Computed values

Formula; Space group; Theory; Result
ScOsB2; Pnma; r²SCAN; "superconducting gap variation over the Fermi surface (r2SCAN) 42 %; clean-limit coherence length 71.1 nm; λL (clean limit, r2SCAN) 121 nm; λ⟨ω²⟩ (r2SCAN) 935 meV²; α²F-weighted log-average phonon energy from r2SCAN 27.8 meV"
ScHf; P-6m2; r²SCAN; "superconducting gap variation over the Fermi surface (r2SCAN) 71 %; intrinsic coherence length ξ0 from r²SCAN 101 nm; λL (clean limit, r2SCAN) 70 nm; λ⟨ω²⟩ (r2SCAN) 174 meV²; α²F-weighted log-average phonon energy from r2SCAN 14.1 meV; pair-breaking current density in the absence of defects 20.1 MA/cm²"
Hf5BN4; I4/m; r²SCAN; "superconducting gap variation over the Fermi surface (r2SCAN) 48 %; intrinsic coherence length ξ0 from r²SCAN 374 nm; λL (clean limit, r2SCAN) 39 nm; λ⟨ω²⟩ (r2SCAN) 949 meV²; α²F-weighted log-average phonon energy from r2SCAN 29.2 meV; pair-breaking current density in the absence of defects 17.7 MA/cm²"
ZrMoN; P4/nmm; r²SCAN; "superconducting gap variation over the Fermi surface (r2SCAN) 75 %; intrinsic coherence length ξ0 from r²SCAN 329 nm; λL (clean limit, r2SCAN) 48 nm; λ⟨ω²⟩ (r2SCAN) 613 meV²; α²F-weighted log-average phonon energy from r2SCAN 28.2 meV"
CaSmGa4; F-43m; r²SCAN; "superconducting gap variation over the Fermi surface (r2SCAN) 26 %; intrinsic coherence length ξ0 from r²SCAN 336 nm; λL (clean limit, r2SCAN) 55 nm; λ⟨ω²⟩ (r2SCAN) 116 meV²; α²F-weighted log-average phonon energy from r2SCAN 12.9 meV"
Nb4SiC3 MAX phase; -; r²SCAN; "superconducting gap variation over the Fermi surface (r2SCAN) 21 %; intrinsic coherence length ξ0 from r²SCAN 30 nm; λL (clean limit, r2SCAN) 64 nm; λ⟨ω²⟩ (r2SCAN) 1116 meV²; α²F-weighted log-average phonon energy from r2SCAN 24.8 meV; pair-breaking current density in the absence of defects 82.78 MA/cm²"
Pr3Sn5; Cmcm; r²SCAN; "superconducting gap variation over the Fermi surface (r2SCAN) 26 %; intrinsic coherence length ξ0 from r²SCAN 34 nm; λL (clean limit, r2SCAN) 115 nm; λ × mean-squared phonon energy 91 meV²; α²F-weighted log-average phonon energy from r2SCAN 6.3 meV"
AcIr3Ga2; P6/mmm; r²SCAN; "superconducting gap variation over the Fermi surface (r2SCAN) 102 %; intrinsic coherence length ξ0 from r²SCAN 120 nm; λL (clean limit, r2SCAN) 47 nm; λ⟨ω²⟩ (r2SCAN) 110 meV²; α²F-weighted log-average phonon energy from r2SCAN 9.4 meV"
NaAu4In2; I4/mcm; r²SCAN; "superconducting gap variation over the Fermi surface (r2SCAN) 17 %; intrinsic coherence length ξ0 from r²SCAN 815 nm; λL (clean limit, r2SCAN) 44 nm; λ⟨ω²⟩ (r2SCAN) 46 meV²; Allen–Dynes logarithmic average frequency 6.06 meV"
Ta2Al4C5; R-3m; r²SCAN; "superconducting gap variation over the Fermi surface (r2SCAN) 23 %; intrinsic coherence length ξ0 from r²SCAN 45 nm; λL (clean limit, r2SCAN) 92 nm; λ⟨ω²⟩ (r2SCAN) 906 meV²; α²F-weighted log-average phonon energy from r2SCAN 14.4 meV"
Tb6In2C; Fm-3m; r²SCAN; "superconducting gap variation over the Fermi surface (r2SCAN) 38 %; intrinsic coherence length ξ0 from r²SCAN 115 nm; λL (clean limit, r2SCAN) 100 nm; λ⟨ω²⟩ (r2SCAN) 117 meV²; Allen–Dynes logarithmic average frequency 11.0 meV"
Hf3ZrN4; P63/mmc; r²SCAN; "superconducting gap variation over the Fermi surface (r2SCAN) 59 %; intrinsic coherence length ξ0 from r²SCAN 124 nm; λL (clean limit, r2SCAN) 62 nm; λ⟨ω²⟩ (r2SCAN) 828 meV²; Allen–Dynes logarithmic average frequency 23.1 meV"